First-principles data

Crystal	Space group	System	Functional	Remark	E$_{surf}$ [J m-2]
B2 LiPd	-	(310) surface	r2SCAN+rVV10	-	1.4
ThGa	Pnma, orthorhombic	(101) surface	PBE	-	1.3
CaAl$_2$Si$_2$	P$\bar{3}$m1, trigonal	(01$\bar{1}$1) surface	r2SCAN	-	0.7
SrMo$_2$N$_3$	R3m, rhombohedral	(10$\bar{1}$4) surface	r2SCAN+rVV10	-	1.2
RbPd$_2$S$_2$	I4/mmm, tetragonal	(100) surface	r2SCAN	-	0.2
Ni2ZrSn	Fm-3m	(111) surface, no spin	r2SCAN	-	1.7
LiMo$_2$Ni$_6$	Immm, orthorhombic	(010) surface, without spin polarization	r2SCAN	-	1.2
BaRu$_2$Sb$_2$	I4/mmm, tetragonal	(001) surface	r2SCAN	-	0.6
Yb$_4$Sb$_2$O	I4/mmm, tetragonal	(101) surface	r2SCAN+rVV10	-	1.3
KAcTe$_2$	Fm$\bar{3}$m, cubic	(331) surface	r2SCAN+rVV10	-	0.5
AcSi$_2$P$_2$N$_7$	Pmn2$_1$, orthorhombic	(011) surface	r2SCAN	may be polar	1.6
CeS	Fm$\bar{3}$m, cubic	(100) surface	PBE	-	0.7
B2 YMg	-	(210) surface	r2SCAN	-	1.1
CaLa2Cu3Si3	P-6m2	(0001) surface	r2SCAN	-	1.1
LaNiIn$_4$	Cmcm, orthorhombic	(010) surface, without spin polarization	r2SCAN	-	0.9
CaScPd$_2$	Fm$\bar{3}$m, cubic	(111) surface	r2SCAN+rVV10	-	1.2